pristine Cu(111), surface Cu atom (bonded to 9 Cu, and to Ge of the adsorbate; level with the adsorbate-free surface's top heavy atom; one of 2 alike) beside reacted GeI4 (split into GeI (on Cu) and 3 × I (on Cu)), coverage 1.14 per nm² / PBEsol ΔSCF on r2SCAN+rVV10 geometries (remark: its lab check passed, but had no case like this; other products may be lower) / E_B(Cu 2p3/2) (E_F = 0, calibrated to one experimental line) 932.98 eV / Cu 2p3/2 binding energy shift relative to the substrate peak 0.17 eV